Computed values

Within DFT (r2SCAN), a statistically disordered mixed crystal of Zr₁.₂₅Ti₃.₇₅Si₃ (space group P6₃/mcm) is found to have a mean atomic volume of 16.4 Å^3/atom.